DFT results

Al12CrMoTi2 in P4/mmm was studied in revPBE, where its electronic density of states near the Fermi level (within about 0.4 eV) equals 0.382 states/eV per atom, its spin polarisation of the electronic states near the Fermi level equals -3.00 % and its largest single-site spin moment (m_max) equals 1.973 Bohr magnetons.
Within DFT (PBEsol), Ca2FeO6Ta in P4/mmm (using the Pb2FeTaO6 cell parameters) is found to have a ⟨d_NN⟩ of 2.096 Å and an average distance from the Ca site to its 12 nearest neighbors of 2.829 Å.
Ti4Nb4Si5Ge3 in Pm (-1.5% uniaxial strain along [100]) was studied in DFT (PBEsol), where its atomic volume equals 15.3 Å³ per atom.
Within DFT (PBEsol), Ni3O8Sr2Zr2 in I4/mmm is found to have an electronic density of states near the Fermi level (within about 0.4 eV) of 0.508 states/eV per atom.
In2GaAs3 in P3m1 (P3m1 order with 17% unlike pairs) was studied in DFT-LDA, where its atomic volume equals 25.8 Å³ per atom.
Within DFT (PBEsol), AsLiMg in P4/nmm is found to have an elastic stiffness coefficient c44 of 49.11 GPa.
Within DFT-LDA, anatase TiO2 in I41/amd (+1% biaxial strain in the (001) plane) is found to have a theoretical bandgap energy of 1.91 eV. In the lab, unstrained TiO2 (anatase, I41/amd) shows a band gap of 3.2 eV (bulk).
Within SevenNet-l3i5 (machine-learned potential), Ca3Ru2 in P4_132 is found to have an atomic volume of 23.6 Å³ per atom.
Within TPSS, lanthanum fluoride in P-3m1 (at a pressure of 12 GPa) is found to have a theoretical bandgap energy of 7.55 eV. In experiments on LaF3 (P-3c1) at ambient pressure, the band gap is 10.0 eV (approximate).
Within DFT (PBEsol), CSi5 in P-3m1 is found to have an electronic density of states near the Fermi level (within about 0.4 eV) of 0.137 states/eV per atom.
Within PET-MAD-S 1.6 (machine-learned potential), C2SiTaTi2 in P6_3mc is found to have an atomic volume of 12.3 Å³ per atom.
Within r2SCAN meta-GGA, Mo3Ru5 in Pmm2 ((001) plane strained biaxially by -1.5%) is found to have an atomic volume of 14.1 Å³ per atom.
Within PET-OMat-S (machine-learned potential), CoSi2TaZr in I-4m2 is found to have a shear modulus (VRH average) of 54.31 GPa, an E_VRH of 146.8 GPa, an elastic stiffness coefficient c11 of 221.3 GPa, an elastic stiffness coefficient c12 of 144.6 GPa, an elastic stiffness coefficient c13 of 112.4 GPa and an elastic stiffness coefficient c33 of 300.8 GPa.
AgH2KO2 in Amm2 (at a pressure of 6 GPa) was studied in DFT (PBE), where its cell parameter a equals 3.458 Å, its unit-cell edge length b equals 3.523 Å, its c equals 11.62 Å, its ρ equals 4.248 g/cm3 and its ⟨d_NN⟩ equals 1.474 Å.
Within CHGNet 0.3.0+D3(BJ) (machine-learned potential), 19H-silicon carbide ((11-20) plane strained biaxially by +2.25%) is found to have a strain energy of 9.816 meV atom⁻¹ and an average in-plane stress (σ_xx + σ_yy)/2 (tensile > 0) of 6.994 GPa.
Within PET-MAD-S 1.6 (machine-learned potential), ordered Mg0.5Zn0.5O in P-3m1 (+1.2% uniaxial deformation along [11-20]) (remark: without LO-TO splitting) is found to have a highest Γ-point phonon frequency of 666 cm⁻¹.
Within DFT (PBEsol), Na5InGe2 in P21/m (+1.6% uniaxial strain along [100], other dimensions held) (remark: doubtful: the average over energy may be far from the value at the Fermi level itself, and can even change the other way) is found to have an electronic density of states near the Fermi level (within about 0.4 eV) of 0.184 states/eV per atom.
Within revPBE, NbO8TaW2 in Pm is found to have an electronic density of states near the Fermi level (within about 0.4 eV) of 0.390 states/eV per atom.
Within DFT-LDA, O2PbSn in Cm is found to have a theoretical bandgap energy of 1.32 eV.
ordered GaSe0.5S0.5 in P3m1 was studied in PBE+D3(BJ), where its atomic volume equals 23.0 Å³ per atom.
cesium hexachlorogermanate in Fm-3m was studied in DFT (PBE) (remark: doubtful), where its direction-averaged hole mass m_h (harmonic mean) equals 2.508 m₀.
Within r2SCAN meta-GGA, BiGa2P in R3m (-3% uniaxial deformation along [0001]) is found to have a theoretical bandgap energy of 0.00 eV.
Within DFT (PBE), a sheet of HgZnCl4 (+0.75% uniaxial strain in its plane, at right angles to a shortest lattice vector) is found to have a lateral strain ε_lat (in-plane) of -1.085 %.
Within MACE-MPA-0 (machine-learned potential), altaite (lead telluride) is found to have a shear modulus (VRH average) of 20.38 GPa, an E_VRH of 51.97 GPa, an elastic stiffness coefficient c11 of 91.37 GPa, an elastic stiffness coefficient c12 of 12.09 GPa, an elastic stiffness coefficient c44 of 12.61 GPa and a ν_H of 0.275. As measured, it has a shear modulus of 22.6 GPa, a Young's modulus of 56.9 GPa, a C11 of 104 GPa (rock salt, 300 K), a C12 of 7.64 GPa (single crystal, 303.2 K), a C44 of 13 GPa (302 K, ultrasonic pulse-echo) and a Poisson's ratio of 0.28 (rock salt, ultrasonic sound velocity).